We ran HSE06@PBE on the (112̄0) facet of C1 Ca1 F1 K1 O3 (space group P6̄m2, no. 187) (7.7 Å thick film) and found that its calculated smallest direct gap is 5.492 eV.

When a (11-20) film of BAlN2 (about 9 Å thick (on the ordered crystal's own axes)) is calculated with optB88-vdW, the electron affinity is 2.58 eV.

We ran DFT-PBE on a (112̄0)-cut slab of N1 Ta1 (thickness of about 9 Å, with substitution of the outermost Ta by V) and found that its density of states within about 0.2 eV of the Fermi level is 0.309 states/eV per atom, its spin polarisation near the Fermi level is 2.47 % and its largest spin moment on one atom is 1.258 μB.

We ran DFT-PBE on the (001) facet of Co1 Ni2 Si6 (space group Immm, no. 71) (5.7 Å thick film) and found that its mean distance to the nearest neighbour is 2.320 Å, its distance between the film's outermost nuclei is 3.862 Å and its shortest distance between two atoms is 2.312 Å.

When neutral antisite Se on the S sublattice (site 3 of 5) in a sheet of S7 Se1 Sn3 Ti1 (36 atoms/cell) is calculated with DFT-PBE, the electron affinity is 5.92 eV.

When Fe replacing Co in B1 Co1 (space group Pnma, no. 62) (1 in every 16 substituted) is calculated with DFT-PBEsol (remark: doubtful), the density of states within about 0.4 eV of the Fermi level is 0.376 states/eV per atom.

We ran DFT-PBEsol on the neutral Cu self-interstitial in Cu4 Rb1 S3 (space group P4/mmm, no. 123) (32 atoms/cell) (remark: doubtful) and found that its density of states within about 0.4 eV of the Fermi level is 0.337 states/eV per atom.

We ran WC on neutral antisite Li on the Ag sublattice (8-fold site) in Ag3 Li1 O2 (space group Ibam, no. 72) (relative to the pure elements, supercell of 24 atoms) (remark: doubtful: it includes the strain energy of another functional's geometry) and found that its defect formation energy is -2.07 eV.

We ran PBE+D3(BJ) on a sheet of 4H-SnSe2 (space group P63mc) (2 layers) and found that its mean distance to the nearest neighbour is 2.726 Å, its height between the outermost atoms is 9.214 Å and its mean spacing of the layers is 6.021 Å.

In experiments on undoped GeS (Pnma), the band gap is 1.65 eV. We ran HSE06@PBE on Te replacing S in α-GeS (1 in every 16 substituted) and found that its calculated widest gap near the Fermi level is 1.576 eV and its calculated gap between filled and empty levels is 1.576 eV.

When CaMgHf2P4 (space group P4/mmm) is calculated with AM05 (remark: doubtful), the density of states within about 0.4 eV of the Fermi level is 0.256 states/eV per atom.

When the (001) facet of Ag1 Au6 (space group C2/m, no. 12) (6.4 Å thick film) is calculated with PBE+D3 (remark: doubtful: it includes the strain energy of another functional's geometry), the surface energy is 1.67 J/m2.

When an ultrathin sheet of S4 Ta1 W1 (space group Cm, no. 8) (1 layer thick) is calculated with DFT (LDA), the density of states within about 0.2 eV of the Fermi level is 0.454 states/eV per atom.

When Hf replacing Zr in C5 Ta4 Zr1 (space group R3̄m, no. 166) (1 in every 4 substituted) is calculated with DFT-PBEsol (remark: doubtful), the density of states within about 0.4 eV of the Fermi level is 0.269 states/eV per atom.

When Zn3CdS4 (space group P-43m) is calculated with DFT-PBEsol, the energy of formation is -0.77 eV/atom.

We ran SevenNet-0 (machine-learned potential) on ordered Mg₀.₂₅Zn₀.₇₅O (space group Imm2, no. 44) and found that its energy of formation is -1.72 eV/atom.